[rev-vdW-DF2] hexagonal boron nitride, ε_biax = -0.5% in the (0001) plane: energy relative to the unstrained cell = 1.640 meV/atom, mean in-plane stress, positive in tension = -5.551 GPa
[DFT (LDA)] AsSbSTe2, 2D form, +0.8% equibiaxial in-plane strain: energy relative to the unstrained cell = 1.059 meV/atom, mean in-plane stress, positive in tension = 0.812 N/m
[DFT (LDA)] rhombohedral MoSeTe in R3m, no. 160, ε_biax = -1% in the (0001) plane: energy relative to the unstrained cell = 2.747 meV/atom, mean in-plane stress, positive in tension = -1.957 GPa
[DFT-PBEsol] bismuth tellurium iodide, 2D form, +1% equibiaxial in-plane strain: energy relative to the unstrained cell = 1.001 meV/atom, mean in-plane stress, positive in tension = 0.348 N/m
[PET-OMAD-S+D3(BJ) (machine-learned potential)] tetragonal potassium chloropalladite in P4/mmm, no. 123, ε_biax = -0.75% in the (001) plane: energy relative to the unstrained cell = 0.337 meV/atom, mean in-plane stress, positive in tension = -0.276 GPa
[PET-OMat-S (machine-learned potential)] orthorhombic BaCl2 in Pnma, +1.5% biaxial strain in the (100) plane: energy relative to the unstrained cell = 1.720 meV/atom, mean in-plane stress, positive in tension = 0.585 GPa
[DFT-PBE] marcasite-type ruthenium diantimonide, ε_biax = -0.75% in the (100) plane: energy relative to the unstrained cell = 1.557 meV/atom, mean in-plane stress, positive in tension = -1.581 GPa
[CHGNet 0.3.0 (machine-learned potential)] titanium(IV) oxide(B), +1.2% [001] uniaxial strain: energy relative to the unstrained cell = 0.785 meV/atom, uniaxial stress, positive in tension = 1.807 GPa